DFT results

## gaseous SiCl3(OSiH3)
PBE0-D3(BJ) results
molecular dipole: 1.46 D
HOMO energy level: -9.32 eV
theoretical HOMO-LUMO energy gap: 8.68 eV
ZPVE: 94.1 kJ/mol
S° at T = 298 K: 405 J/(mol K)
wavenumber of the strongest IR-active mode in the harmonic approximation: 1138 cm^-1

## baddeleyite (zirconium dioxide), vacancy–vacancy complex (VO–VO), charge -1, spin 1/2, on the O site with 4 Zr at a mean 2.21 Å and the O site with 4 Zr at a mean 2.21 Å, about Ci symmetry, nucleus: O with 3 Zr at 2.06 to 2.12 Å, 2.06 Å from the atom with the most spin, mean of 2 alike
DD-PBE0 on HSE06 geometries results
remark: the sign means little, as η is near 1
nuclear quadrupole coupling constant of ¹⁷O: -0.55 MHz

## amorphous indium gallium zinc oxide with an atomic ratio of In:Ga:Zn = 1:3:2, O atom (neighbours Ga at 1.86 Å (which has 4 O), Ga at 1.88 Å (4 O), Zn at 1.95 Å (4 O); 2.39 Å from the defect) at an O vacancy (charge 0; the missing O was bonded to 2 In, 1 Ga and 1 Zn; nearest metals In at 1.8 Å, In at 1.9 Å, Ga at 2.2 Å, Zn at 2.5 Å and Ga at 3.6 Å), 1 eV broadening, energy scale calibrated to ZnO's measured peak
LAK with a full core hole on r2SCAN geometries results
remark: such values missed their lab check; a learned potential made the glass
O K-edge XANES onset energy at σ = 0.25 Mb: 532.54 eV
spectral centroid E_c of the oxygen K-edge absorption in the range 528 to 548 eV: 538.89 eV
position of the 1st of 3 absorption peaks at the O K edge: 534.1 eV
O K-edge absorption peak energy (2nd of 3 peaks): 540.1 eV
O K-edge XAS peak energy E_peak (3rd of 3): 544.3 eV

## vacancy-compensated antipolar Pbca-Hf0.5Zr0.5O2 (12.5 cation% La, 6.25 cation% Ti, 3.12% of O sites vacant), stress-free, one quasi-random Hf13Zr13La4Ti2O62 cell
PBEsol results
remark: not checked against measurements
smallest pseudocubic lattice constant: 5.069 Å
intermediate axis length of the pseudocubic unit cell: 5.145 Å
longest pseudocubic lattice constant: 5.267 Å

## reaction Al(N(CH3)2)2(acac)* → Al(N(CH3)2)(acac)* + N(CH3)2* on Al-terminated θ-CuAl2(001), acac: acetylacetonate
harmonic transition-state theory on optB88-vdW//rev-vdW-DF2 results
remark: the same calculation in rev-vdW-DF2 missed its lab check on barriers
200 °C forward rate constant, log10(k/s⁻¹): 1.4
300 °C forward rate constant, log10(k/s⁻¹): 3.6
400 °C forward rate constant, log10(k/s⁻¹): 5.1
base-10 logarithm of the per-site reverse rate constant in s⁻¹ at 300 °C and unit coverages: 3.2
log10 of the reactive sticking coefficient at 300 °C: 0.0

## VRh3 [Pm-3m], r2SCAN structure
HSE06 + Boltzmann transport with a constant mean free path results
remark: not checked against measurements
transverse ordinary magnetoresistance Δρ/ρ_0 (three-axis mean, B × mean free path = 100 T·nm): 0.44 %
transverse ordinary magnetoresistance Δρ/ρ_0 (three-axis mean, B × mean free path = 1000 T·nm): 24 %
orbital contribution to the longitudinal magnetoresistance at Bλ = 100 T nm, averaged over x, y and z: 0.056 %
orbital contribution to the longitudinal magnetoresistance at Bλ = 1000 T nm, averaged over x, y and z: 1.4 %

## F_O in the W(110)–m-HfO2(010)–W(110) capacitor stack, 9.7 Å from the electrode's outer plane at interface 1, in the monoclinic HfO2, at a site bonded to 3 Hf, 9.4×10¹³ per cm²
r2SCAN results
remark: one site in one model
charge state at the electrode Fermi level: 1 e
Bader charge transfer from defect to electrode, in electrons gained by the electrode: 0.24
charge state of the F atom by Bader charge partitioning: -0.81 e
length of the shortest bond formed by the F atom, with Hf: 2.16 Å

## clean monoclinic HfO2(001), ordered monolayer of the amine C12H27N (R-NH2 → RNH2*, R = dodecyl), 2.53 molecules per nm², 2 per cell
BEEF-vdW on rev-vdW-DF2 geometries results
remark: this kind of calculation missed its lab check; such changes were mostly too negative; includes a rearrangement of the surface
WF shift vs. uncoated substrate (flat-band vacuum-level step): -1.60 eV

## wurtzite AlN doped with La (8.33% of all cation sites), with the dopants restricted to alternating c-planes, stress-free, Al44La4N48 cell, single domain
PBEsol results
remark: not checked against measurements
e33: 1.38 C/m2
e31: -0.59 C/m2
e15: -0.51 C/m2
effective e31 of a clamped film: -1.01 C/m2

## β-Si3N4(0001) surface with 6.0 NH2 and 6.0 NH groups per nm², Cl atom (in Cl2H2NSi; bonded to Si; one of 2 alike) of the adsorbed product of the step N-SiCl3* + NH3 → N-SiCl2(NH2)* + HCl (earlier: SiCl4 binds at N-H and loses Cl as HCl), coverage 0.67 per nm²
HSE06 ΔSCF on r2SCAN+rVV10 geometries results
remark: its lab check passed, but had no case like this; the product may have lower forms
E_B(Cl 2p3/2) (adsorbate-free surface E_vac = 0, calibrated to one experimental line): 203.85 eV

## gas-phase reaction V(NEtMe)4 + HF → VF(NEtMe)3 + HNEtMe
ωB97M(2)//PBE0-D3(BJ) results
remark: not checked against measurements
reaction enthalpy at 298 K: -73.1 kJ/mol

## Si(100)(2×1)-Cl, one Cl atop each dimer atom, etch step (*Ge)SiCl3 + Cl(g) → *Ge• + SiCl4(g) (Cl• breaking the last Si-Ge back bond, from the Si side; once the site has reacted with 2 Cl2; Ge in place of two of the site's Si neighbours), 1.18 nm² cell
r2SCAN+rVV10 results
remark: includes the strain of a crowded layer; without the halogen atom's spin-orbit coupling
zero-point energy correction to the transition-state energy, relative to the separated reactants: 0.00 eV
ZPE contribution to the adsorption energy of the unreacted adsorbed state: 0.01 eV
difference in zero-point vibrational energy between the separated products and the separated reactants: 0.03 eV

## protonolysis reaction Rh(CH2CHCH2)(CO)2(g) + CH3OH(g) → Rh(CH3O)(CO)2(g) + CH3CHCH2(g)
transition-state theory with Eckart tunneling on CCSD(T)//ωB97X-D3(BJ) results
remark: the same calculation in ωB97M-V missed its lab check on rates; its basis overbinds saddles with such heavy atoms, so the barrier is probably too low
decadic logarithm of the reaction rate constant in cm³ per molecule per second at 100 °C in the high-pressure limit: -24.0
decadic logarithm of the reaction rate constant in cm³ per molecule per second at 200 °C in the high-pressure limit: -21.9
decadic logarithm of the reaction rate constant in cm³ per molecule per second at 300 °C in the high-pressure limit: -20.5
decadic logarithm of the reaction rate constant in cm³ per molecule per second at 400 °C in the high-pressure limit: -19.6

## amorphous indium gallium zinc oxide with an atomic ratio of In:Ga:Zn = 5:1:6, Zn atom (with a share of the trapped electrons; neighbours O at 2.00, 2.24 and 2.26 Å; H at 1.67 Å; nearest metal Zn at 2.46 Å; 1.67 Å from the defect) at an O vacancy holding one H (charge -1; as H on metal; the missing O was bonded to 1 In and 3 Zn; nearest metals Zn at 1.6 Å, Zn at 1.8 Å, In at 2.0 Å, Zn at 2.2 Å and Zn at 3.1 Å)
r2SCAN results
remark: not checked against measurements; a learned potential made the glass; it may ionize in a larger cell; metals trap two of the electrons, and in HSE06 such forms are almost never as stable as charge +1; without the cell's charged background, about 0.2 eV higher per unit of positive charge; with the core hole its sign may differ
Zn 1s binding energy shift in the initial-state approximation, relative to the Zn mean in the pristine film: 0.70 eV
initial-state ΔBE(Zn 1s) vs. the same atom without the defect: 1.04 eV

## AlN (amorphous), reaction Al-N + HF → Al-F + H-N of one molecule with one Al-N bond, at one 2.09 Å bond picked for a low transition state, with the attacked Al bonded to 4 N, and the leaving N to 4 Al at angles of 107°, 107° and 130° to the bond, in the product
r2SCAN+rVV10 results
remark: a learned potential made the glass; other bonds change too; the molecule falls apart with no barrier
net charge on the attacked Al by Bader partitioning: 2.40 e
Bader charge on the leaving N atom: -2.00 e
Bader charge of the molecule-derived F: -0.93 e
Bader charge of the transferred hydrogen: 0.36 e

## amorphous indium gallium zinc oxide with an atomic ratio of In:Ga:Zn = 1:2:1, Ga atom (neighbours O at 1.80, 1.85 and 1.86 Å; H at 1.58 Å; nearest metal Zn at 2.98 Å; 1.58 Å from the defect) at an O vacancy holding one H (charge -1; as H on metal; the missing O was bonded to 3 Ga; nearest metals Ga at 1.4 Å, Zn at 2.0 Å, Ga at 2.3 Å, Zn at 3.0 Å and Ga at 3.2 Å)
r2SCAN results
remark: such values missed their lab check; a learned potential made the glass; metals trap two of the electrons, and in HSE06 such forms are almost never as stable as charge +1
nuclear quadrupole coupling constant C_Q of ⁷¹Ga: 9.6 MHz
electric field gradient asymmetry parameter: 0.74